| formula | system | method | remark | result |
|---|---|---|---|---|
| unmodified nickel (111) | ordered monolayer of the thiol C4H10S (R-SH → RS* + ½ H2, R = butyl), coverage 3.85 molecules nm⁻², 1 per surface cell | optB88-vdW on rev-vdW-DF2 geometries | this kind of calculation missed its lab check; such changes were mostly too negative; noisy by about 0.05 eV | change in work function on coating -1.88 eV |
| OH⁻-induced Si–Si bond breaking in water at SiF-Si underneath the dimer of the H-passivated Si9 cage mimicking Si(100) | 3 extra explicit H2O, [etchant] = 1 M, associative pathway | ωB97M-V/SMD//B3LYP-D4 | this method missed its lab check | Gibbs energy of the reactant complex relative to the separated reactants (25 °C) 34.0 kJ/mol; Gibbs energy of the first transition state relative to the separated reactants (Si-O forms and H transfer, 25 °C) 38.2 kJ/mol; Gibbs energy of the first intermediate relative to the separated reactants (adduct, 25 °C) -27.2 kJ/mol; Gibbs energy of the second transition state relative to the separated reactants (Si-Si breaks, 25 °C) -5.3 kJ/mol; Gibbs energy of the second intermediate relative to the separated reactants (with the bond broken and a new group on the center, 25 °C) -15.8 kJ/mol; Gibbs energy of the third transition state relative to the separated reactants (H transfer, 25 °C) -4.3 kJ/mol |
| one F atom replacing one O atom in a-In2O3 | at an O site with original In–O bond lengths of 2.09, 2.14 and 2.17 Å, EF at the CBM, referenced to ½F2 and ½O2 | HSE06 (relaxed in HSE06) | a learned potential made the glass; not checked against measurements; one site in one model | formation energy (charge +1) -1.86 eV |
| N on O's site with added H near the interface of amorphous Al2O3 on amorphous InGaZn4O7 | 6.4 Å into the amorphous InGaZn4O7 from interface 1 | HSE06 | one site in one model; the glass itself may hold the carrier; includes a wider rearrangement of the stack; its depth differs with its charge; this method missed its lab check | transition level above valence band of amorphous InGaZn4O7 (+4/+3) 0.88 eV |
| otherwise clean Si(001) 2×1 surface with one substitutional C atom dimerised with the first atom | reaction H* + H* → H2(g) (recombinative desorption) at neighbouring atoms of two dimers in one row (Si-H and Si-H), surface supercell of 2.36 nm² | rev-vdW-DF2//r2SCAN+rVV10 | r2SCAN+rVV10 missed its lab check on barriers | activation barrier 1.91 eV; reverse barrier (from the adsorbed products) 0.48 eV |
| beta-Si3N4 | Al-C pair (Al_Si–C_N), charge +1, spin 1/2, on the N site with 3 Si at a mean 1.73 Å, about C1 symmetry, nucleus: N with 2 Si at 1.71 Å and 1 Al at 1.79 Å, 3.07 Å from the atom with the most spin | HSE06 | - | principal ¹⁴N hyperfine value (smallest in size) 6.52 MHz; principal ¹⁴N hyperfine value (middle in size) 6.64 MHz; principal ¹⁴N hyperfine value (largest in size) 15.4 MHz; core-polarization part of the isotropic ¹⁴N hyperfine coupling -2.73 MHz |
| the bcc W(110) / 6 atomic planes of rock-salt TiN(001) / bcc W(110) junction | listed from the bottom up, matched at 15:12:15 surface cells, strained by up to 2.2%, each crystal's close-packed rows turned from the last one's by 8° then 8° | r2SCAN | an idealized interface | net Bader charge per area of the lower W 0.7 e/nm²; net Bader charge per area of the TiN -1.5 e/nm²; net Bader charge per area of the upper W 0.7 e/nm² |
| In-Ga-Zn oxide (amorphous, 1:1:2 metal atomic ratio) | Zn atom (neighbours O at 1.92, 1.94 and 1.96 Å; nearest metal Zn at 2.75 Å; 1.72 Å from the defect) at an O vacancy (charge +1; the missing O was bonded to 2 In and 2 Zn; nearest metals Zn at 1.7 Å, In at 2.3 Å, In at 2.8 Å, Zn at 3.1 Å and Ga at 3.1 Å) | LAK on r2SCAN geometries | not checked against measurements; a learned potential made the glass; it may ionize in a larger cell; the isotropic part lacks core polarization; this form is never the stable one in HSE06 | isotropic ⁶⁷Zn hyperfine coupling 195 MHz; principal ⁶⁷Zn hyperfine value (smallest in size) 185 MHz; principal ⁶⁷Zn hyperfine value (middle in size) 187 MHz; principal ⁶⁷Zn hyperfine value (largest in size) 215 MHz |
| C–Si pair (neutral atoms, isolated) | best candidate found for the electronic ground state | scalar-relativistic r2SCAN | - | energy of the next electron configuration found above the lowest (0.07 Å apart) 0.25 eV; energy of the next electron configuration found above the lowest (0.1 Å apart) 0.72 eV; energy of the next electron configuration found above the lowest (0.125 Å apart) 0.95 eV; energy of the next electron configuration found above the lowest (1.3 Å apart) 0.38 eV; energy of the next electron configuration found above the lowest (1.4 Å apart) 0.20 eV; energy of the next electron configuration found above the lowest (1.5 Å apart) 0.66 eV |
| melt-quenched amorphous InGaZnO4 (quench rate 3 K/ps) | In atom (with a share of the trapped electrons; neighbours O at 2.13, 2.15, 2.19 and 2.33 Å; nearest metal Ga at 2.73 Å; 4.96 Å from the defect) at an O vacancy holding one H (charge -1; as H on metal; the missing O was bonded to 3 Ga; nearest metals Ga at 1.9 Å, Ga at 2.4 Å, Ga at 2.5 Å, Ga at 2.7 Å and Zn at 3.4 Å) | LAK ΔSCF on r2SCAN geometries | not checked against measurements; a learned potential made the glass; it may ionize in a larger cell; metals trap two of the electrons, and in HSE06 such forms are almost never as stable as charge +1; without the cell's charged background, about 0.2 eV higher per unit of positive charge | core-level In 3d binding-energy shift (relative to its element's mean in the defect-free film) -0.33 eV |
| the aqueous cleavage of the Si-O bond of Si(OH)3-OSn(OH)3 (a cluster model of a silicate of Sn) by acid hydrolysis with H3O⁺ | 3 further explicit waters, etchant at 1 mol/L, associative path | ωB97M-V/C-PCM//B3LYP-D4 | this method missed its lab check; the metal has fewer neighbors than in many solids, so may react far more easily than its film; the metal may hold too few waters; forms with a further bridge, which can be much lower, were left out | Gibbs energy barrier at 25 °C (largest rise from the reactants or any minimum reached first) 71.0 kJ/mol; log10 of the Eyring rate per bond in s⁻¹ (25 °C, 1 mol/L of etchant) 0.3 |
| missing germanium atom near the interface of pseudomorphic Si0.5Ge0.5 on Si(001) | distance into Si0.5Ge0.5 from interface 1: 3.5 Å, first coordination shell of 2 Ge and 2 Si | HSE06 | one site in one model; this method missed its lab check | isotropic Ge-73 hyperfine coupling of the atom with the most spin (charge state -1) -173.0 MHz |